{"formula": "Ag2InAlTe4", "sg": "I-4", "xc": "an optimally tuned hybrid (PBE-based, with a spin-orbit correction)", "calculated excess of the least direct gap over the band gap, by the optimally tuned hybrid [eV]": 0.00}
{"formula": "potassium tetraselenotungstate (K₂WSe₄)", "sg": "Pnma", "xc": "an optimally tuned hybrid (PBE-based, with a spin-orbit correction)", "calculated excess of the least direct gap over the band gap, by the optimally tuned hybrid [eV]": 0.00}
{"formula": "LiBeSb", "sg": "P6₃mc", "xc": "an optimally tuned hybrid (PBE-based, with a spin-orbit correction)", "calculated excess of the least direct gap over the band gap, by the optimally tuned hybrid [eV]": 0.42}
{"formula": "Bi₁₂SnO₂₀", "sg": "I23", "xc": "an optimally tuned hybrid (PBE-based, with a spin-orbit correction)", "calculated excess of the least direct gap over the band gap, by the optimally tuned hybrid [eV]": 0.22}
{"formula": "Na₃ReO₂N₂", "sg": "Fmm2", "xc": "an optimally tuned hybrid (PBE-based, with a spin-orbit correction)", "calculated excess of the least direct gap over the band gap, by the optimally tuned hybrid [eV]": 0.00}
{"formula": "Ba₂ZnO₂Br₂", "sg": "C2/m", "xc": "an optimally tuned hybrid (PBE-based, with a spin-orbit correction)", "calculated excess of the least direct gap over the band gap, by the optimally tuned hybrid [eV]": 0.00}
{"formula": "CsZrBrCl₆", "sg": "P1̄", "xc": "an optimally tuned hybrid (PBE-based, with a spin-orbit correction)", "calculated excess of the least direct gap over the band gap, by the optimally tuned hybrid [eV]": 0.05}
{"formula": "SrPbS₂", "sg": "R3̄m", "xc": "an optimally tuned hybrid (PBE-based, with a spin-orbit correction)", "calculated excess of the least direct gap over the band gap, by the optimally tuned hybrid [eV]": 0.00}
{"formula": "fergusonite lanthanum niobate", "sg": "C2/c", "xc": "an optimally tuned hybrid (PBE-based, with a spin-orbit correction)", "calculated excess of the least direct gap over the band gap, by the optimally tuned hybrid [eV]": 0.06}
{"formula": "BiI2Cl", "sg": "Immm", "xc": "an optimally tuned hybrid (PBE-based, with a spin-orbit correction)", "calculated excess of the least direct gap over the band gap, by the optimally tuned hybrid [eV]": 0.00}
{"formula": "SnGeO3", "sg": "R-3", "xc": "an optimally tuned hybrid (PBE-based, with a spin-orbit correction)", "calculated excess of the least direct gap over the band gap, by the optimally tuned hybrid [eV]": 0.94}
{"formula": "Cs2TiGe3O9", "sg": "R32", "xc": "an optimally tuned hybrid (PBE-based, with a spin-orbit correction)", "calculated excess of the least direct gap over the band gap, by the optimally tuned hybrid [eV]": 0.00}
{"formula": "ordered GaI₀.₅Br₀.₅", "sg": "P1̄", "xc": "an optimally tuned hybrid (PBE-based, with a spin-orbit correction)", "calculated excess of the least direct gap over the band gap, by the optimally tuned hybrid [eV]": 0.00}
{"formula": "ScInBr₆", "sg": "R3", "xc": "an optimally tuned hybrid (PBE-based, with a spin-orbit correction)", "calculated excess of the least direct gap over the band gap, by the optimally tuned hybrid [eV]": 0.00}
{"formula": "Ca₃GeS₄", "sg": "R3m", "xc": "an optimally tuned hybrid (PBE-based, with a spin-orbit correction)", "calculated excess of the least direct gap over the band gap, by the optimally tuned hybrid [eV]": 0.00}
{"formula": "Li2LaO2(OH)", "sg": "P21/m", "xc": "an optimally tuned hybrid (PBE-based, with a spin-orbit correction)", "calculated excess of the least direct gap over the band gap, by the optimally tuned hybrid [eV]": 0.27}
{"formula": "Cs₂PoSe₃", "sg": "Cm", "xc": "an optimally tuned hybrid (PBE-based, with a spin-orbit correction)", "calculated excess of the least direct gap over the band gap, by the optimally tuned hybrid [eV]": 0.32}
{"formula": "Tl4HgI2Br4", "sg": "P4/mnc", "xc": "an optimally tuned hybrid (PBE-based, with a spin-orbit correction)", "calculated excess of the least direct gap over the band gap, by the optimally tuned hybrid [eV]": 0.00}
{"formula": "Rb₂(IO₃)(NO₃)", "sg": "Cm", "xc": "an optimally tuned hybrid (PBE-based, with a spin-orbit correction)", "calculated excess of the least direct gap over the band gap, by the optimally tuned hybrid [eV]": 0.00}
{"formula": "Li₃BeTeCl₃", "sg": "R3m", "xc": "an optimally tuned hybrid (PBE-based, with a spin-orbit correction)", "calculated excess of the least direct gap over the band gap, by the optimally tuned hybrid [eV]": 0.05}
{"formula": "YAlGeO₅", "sg": "Pbam", "xc": "an optimally tuned hybrid (PBE-based, with a spin-orbit correction)", "calculated excess of the least direct gap over the band gap, by the optimally tuned hybrid [eV]": 0.00}
{"formula": "Rb₂Hg₃Sn₂F₁₂", "sg": "C2/m", "xc": "an optimally tuned hybrid (PBE-based, with a spin-orbit correction)", "calculated excess of the least direct gap over the band gap, by the optimally tuned hybrid [eV]": 0.05}
{"formula": "Ga₃Ge₄P₃", "sg": "Imm2", "xc": "an optimally tuned hybrid (PBE-based, with a spin-orbit correction)", "calculated excess of the least direct gap over the band gap, by the optimally tuned hybrid [eV]": 0.24}
{"formula": "BiBeHBO4(OH)", "sg": "P1", "xc": "an optimally tuned hybrid (PBE-based, with a spin-orbit correction)", "calculated excess of the least direct gap over the band gap, by the optimally tuned hybrid [eV]": 0.09}